Simulation summary

HISS+SOC run on HfTiMoNi (P4mm, no. 99), (110) facet, 9.0-Å-thick slab finished: theoretical band gap = 0.00 eV
r2SCAN meta-GGA run on HfAsP (P4/nmm, no. 129), zirconium replacing hafnium (ZrHf), 1-in-8 replacement (remark: doubtful: the cells may differ in a second way, such as a distortion that only some of them made, so their differences needn't come from the stated change) finished: mean distance from the doped site to its 9 nearest neighbours = 2.791 Å
SevenNet-0 (machine-learned potential) run on Y2PdAg (P4/mmm, no. 123), neutral interstitial yttrium (Y_i), 32-atom supercell, referenced to the pure elements finished: formation energy = 2.66 eV
SevenNet-0 (machine-learned potential) run on ScAl3N4 (P3m1), Si substituting for Al (site 4 of 6), 1 in 18 finished: substitution energy = 0.18 eV
HISS run on Au4Cu4In (I4/m, no. 87), (100) facet, 12.1-Å-thick slab (remark: doubtful) finished: density of states within about 0.2 eV of the Fermi level = 0.297 states/eV per atom
r2SCAN meta-GGA run on Ni2CuAl4 (R-3m), (11-20) surface, 8.1 Å film finished: density of states within about 0.2 eV of the Fermi level = 0.450 states/eV per atom
r2SCAN meta-GGA run on uranium nitride chloride (P4/nmm, no. 129), (100) facet, 3.8-Å-thick slab finished: largest spin moment on one atom = 1.990 μB
DFT (PBEsol) run on Pd2Ni (I4/mmm), (001) surface, 21.8 Å film finished: work function = 5.14 eV